monoclinic La₂Sn₂S₃OCl₂ (No. 6) by DFT (r2SCAN) -> wavenumber of the lowest-lying optical phonon at the Brillouin zone centre (negative if imaginary) 32.55 cm-1, mean high-frequency relative permittivity 4.741, direction-averaged n(0) 2.177
tetragonal TiVSi (No. 129), +2% strain along the [100] axis, no transverse cell relaxation by MACE-MPA-0 (machine-learned potential) -> wavenumber of the lowest-lying optical phonon at the Brillouin zone centre (negative if imaginary) 147.4 cm-1
trigonal In₂Al₄P₅As (No. 156) by r2SCAN+D3(BJ) -> wavenumber of the lowest-lying optical phonon at the Brillouin zone centre (negative if imaginary) 42.59 cm-1, mean high-frequency relative permittivity 8.091, direction-averaged n(0) 2.845, birefringence Δn (n_e − n_o) 0.031
tetragonal AgZrZn₂ (No. 123) by hybrid DFT (HSE06) -> wavenumber of the lowest-lying optical phonon at the Brillouin zone centre (negative if imaginary) 105.7 cm-1
Y2Sc2AlN5 (Immm) by DFT (PBEsol) -> wavenumber of the lowest-lying optical phonon at the Brillouin zone centre (negative if imaginary) -260.2 cm-1
rhombohedral NaLi₂BiBr₆ (No. 148) by r2SCAN+D3(BJ)-ATM -> wavenumber of the lowest-lying optical phonon at the Brillouin zone centre (negative if imaginary) 47.07 cm-1, mean high-frequency relative permittivity 3.621, direction-averaged n(0) 1.903, birefringence Δn (n_e − n_o) -0.164
trigonal Pd₉Mg₂Cd (No. 164) by DFT (r2SCAN) -> wavenumber of the lowest-lying optical phonon at the Brillouin zone centre (negative if imaginary) 72.59 cm-1
cubic NbOsAs (No. 216) by GAM -> wavenumber of the lowest-lying optical phonon at the Brillouin zone centre (negative if imaginary) 182.2 cm-1